{"formula": "amorphous HfO2 film surface with an areal OH density of 6.7/nm²", "case": "reaction HfCl4 → HfCl3* + Cl* at a full inhibitor layer of dichlorodimethylsilane (bound by SiMe2Cl2 + H* → SiC2H6Cl* + HCl; 3.3 per nm²), less one molecule per cell,, 1.19 nm² supercell, gas pressure 10 Pa", "xc": "transition-state theory on ωB97M-V//r2SCAN+rVV10", "remark": "not checked against measurements; an unconfirmed saddle; one patch of a glass that a learned potential made; the product can fall back, so it assumes a further step that takes 1 s; with estimated vibrations", "log10(net TOF / s⁻¹) at 150 °C, without competing reactions": -1.8, "log10(net TOF / s⁻¹) at 250 °C, without competing reactions": -1.9, "log10(net TOF / s⁻¹) at 350 °C, without competing reactions": -3.7}
{"formula": "clean (110) surface of tungsten", "case": "tetrakis(dimethylamido)hafnium adsorbed on a full inhibitor layer of tris(dimethylamino)(methyl)silane (bound by SiMe(NMe2)3 → SiC5H15N2* + C2H6N*; 1.3 per nm²), less one molecule per cell,, in-plane cell area 1.48 nm²", "xc": "r2SCAN+rVV10", "minimum Hf(molecule)–W(surface) distance [angstrom]": 2.92, "Hf height of the precursor above the pristine layer's top heavy atom [angstrom]": -1.1, "net charge of the adsorbed molecule by Bader charge analysis [e]": -0.43}
{"formula": "clean (0001) surface of ruthenium", "case": "reaction Cu(hfac)2 → C10HCuF12O4* + H* (by C-H scission; Cu(hfac)2 = bis(hexafluoroacetylacetonato)copper) at a full inhibitor layer of (dimethylamino)trimethylsilane (bound by SiMe3(NMe2) → SiC5H14N* + ½ H2; 1.9 per nm²), 1.57 nm² supercell, gas pressure 10 Pa", "xc": "transition-state theory on optB88-vdW//r2SCAN+rVV10", "remark": "not checked against measurements; an unconfirmed saddle; the adsorbed precursor is ionized, so this holds only at about one per cell; the inhibitors move aside, over an unknown barrier; with estimated vibrations", "Arrhenius activation energy at 250 °C, relative to the adsorbed state [eV]": 0.77, "log10 of the first-order rate constant for reaction of the adsorbed species, in s⁻¹, at 250 °C": 3.1}
{"formula": "amorphous MoO3 with 4.1 OH per nm² (a model of molybdenum's native oxide), carrying the product of O-H* + MoO2Br2 → O-MoO2Br* + HBr", "case": "reaction MoO2Br* + H2 → (MoO2Br·H2)* (with its H-H bond parted), 1.46 nm² cell", "xc": "r2SCAN+rVV10", "remark": "a structure isn't fully relaxed; one patch of a glass that a learned potential made; the precursor's own reaction is doubtful", "H-O distance at the transition state (a bond that the reaction forms, shorter of two) [Å]": 1.28, "H-O distance at the transition state (a bond that the reaction forms, longer of two) [Å]": 1.33, "H-H distance at the transition state, for a bond that the reaction breaks [angstrom]": 1.03, "lower bound for the imaginary normal-mode frequency of the first-order saddle point [cm⁻¹]": 1831}
{"formula": "disordered RuO2 layer on Ru(0001), with 3.8 OH per nm² (a model of ruthenium's native oxide)", "case": "bis(ethylcyclopentadienyl)ruthenium adsorbed on a full inhibitor layer of butanethiol (bound by BuSH + OH* → C4H9S* + H2O; 3.8 per nm²), 1.57 nm² cell, gas at 10 Pa", "xc": "transition-state theory on r2SCAN+rVV10", "remark": "not checked against measurements; one patch of a glass that a learned potential made; with estimated vibrations", "log10(equilibrium coverage) of the molecularly adsorbed species at 250 °C, as a fraction of sites and with reactions neglected": -8.2}
{"formula": "TiN(111) surface with 1 ML of NH at the lattice positions of the next N layer", "case": "reaction N-H* + MoOCl4 → N-MoOCl3* + HCl, in-plane cell area 0.93 nm²", "xc": "r2SCAN+rVV10", "remark": "not checked against measurements", "overall reaction energy, separated reactants to separated products [eV]": -0.92, "overall reaction energy, separated reactants to separated products (annealed surface) [eV]": -1.45}
{"formula": "Mo(110)-(2×1)-O (0.5 ML, threefold hollows) vs. amorphous SiO2 with 4.1 OH nm⁻²", "case": "initial uptake of bis(cyclopentadienyl)ruthenium with no inhibitor, 10 Pa precursor partial pressure", "xc": "transition-state theory on rev-vdW-DF2//r2SCAN+rVV10 (no better than guessing on published processes)", "remark": "this method missed its lab check on sticking probabilities; first steps on ideal surfaces, not a film's selectivity; one patch of a glass that a learned potential made; the limits are for a further step that takes 1 s or no time; the slab has a lower form; this approach missed its lab check on selectivity; uptake on O-covered Mo may be too high", "lower bound on log10[r(O/Mo)/r(SiO2)] at 150 °C": 13.4, "lower bound on log10[r(O/Mo)/r(SiO2)] at 250 °C": 10.0, "lower bound on log10[r(O/Mo)/r(SiO2)] at 350 °C": 7.7, "upper bound of log₁₀(r_A/r_B) with A = O-covered Mo and B = SiO2 at 150 °C": 15.0, "upper bound of log₁₀(r_A/r_B) with A = O-covered Mo and B = SiO2 at 250 °C": 11.3, "upper bound of log₁₀(r_A/r_B) with A = O-covered Mo and B = SiO2 at 350 °C": 8.8}
{"formula": "methyl-terminated amorphous SiO2 with residual OH (2.8 Si-CH3 and 1.4 OH per nm²), a model of SiOCH", "case": "reaction Ru(tmm)(CO)3 → Ru(tmm)(CO)2* + CO (Ru(tmm)(CO)3 = tricarbonyl(trimethylenemethane)ruthenium) at a full inhibitor layer of (tert-butyl)(dimethylamino)dimethylsilane (bound by SiMe2(tBu)(NMe2) + H* → SiC6H15* + C2H7N; 0.7 per nm²), 1.45 nm² supercell, gas pressure 10 Pa", "xc": "transition-state theory on r2SCAN+rVV10", "remark": "not checked against measurements; a spectator ligand has slipped on or left its metal; from a constrained structure, not a true saddle; one patch of a glass that a learned potential made; the constraint may raise the top; the slab may have a lower form; the true top may be higher; with estimated vibrations", "Arrhenius activation energy at 250 °C, relative to the adsorbed state [eV]": 2.38, "log10 of the frequency factor for reaction of the adsorbed molecule in s⁻¹ at 250 °C": 13.1, "log10 of the first-order rate constant for reaction of the adsorbed species, in s⁻¹, at 250 °C": -9.9, "lg of the reactive collision probability at the surface at 250 °C": -23.0}
{"formula": "bare Mo(110)", "case": "reaction C3H9Si* → CH3* + C2H6Si* at a full inhibitor layer of (diethylamino)trimethylsilane (bound by SiMe3(NEt2) → C4H10N* + SiC3H9*; 1.3 per nm²), 1.54 nm² cell", "xc": "RPBE//r2SCAN+rVV10", "remark": "r2SCAN+rVV10 missed its lab check on layers' densities and losses", "E_a [eV]": 0.51}
{"formula": "bare Cu(111)", "case": "reaction Ru(dmpd)2 → C14H21Ru* + H* (by C-H scission; Ru(dmpd)2 = bis(2,4-dimethylpentadienyl)ruthenium) at a full inhibitor layer of aniline (bound by aniline → C6H6N* + ½ H2; 5.4 per nm²), less one molecule per cell,, 1.48 nm² cell, gas at 10 Pa", "xc": "transition-state theory on rev-vdW-DF2//r2SCAN+rVV10", "remark": "not checked against measurements; a product has no bond to the surface, and might desorb; with estimated vibrations", "log10 of the reverse rate constant in s⁻¹ at 250 °C": -4.9}
{"formula": "amorphous Si3N4 with surface densities of 4.3 NH2 and 4.3 NH per nm²", "case": "reaction [C2H4S2]H* + Hf(NMe2)4 → [C2H4S2]Hf(NMe2)3* + HNMe2 (Hf(NMe2)4 = tetrakis(dimethylamido)hafnium) at a full inhibitor layer of 1,2-ethanedithiol (bound by ethanedithiol + NH2* → C2H5S2* + NH3; 3.4 per nm²), less one molecule per cell,, in-plane cell area 1.16 nm²", "xc": "HSE06-D3(BJ)//r2SCAN+rVV10", "remark": "not checked against measurements; its edge-sharing tetrahedra may be unusually reactive; one patch of a glass that a learned potential made; the reference layer relaxed to a lower form; the slab has a lower form", "transition-state energy relative to the separated reactants [eV]": -0.76, "activation barrier from the adsorbed state [eV]": 0.27, "energy change of reaction from isolated reactants to adsorbed products [eV]": -1.76, "overall reaction energy, separated reactants to separated products [eV]": -1.26}
{"formula": "bare TaN(100) (cubic, distorted)", "case": "reaction BuSH → SBu* + H* (by S-H scission, on the surface's metal atoms; BuSH = butanethiol), in-plane cell area 1.54 nm²", "xc": "r2SCAN+rVV10", "remark": "this method missed its lab check on barriers; a structure isn't fully relaxed; the ideal slab's distortion is peculiar to this cell", "activation barrier from the adsorbed state [eV]": 0.18, "transition-state energy relative to the separated reactants [eV]": -1.20}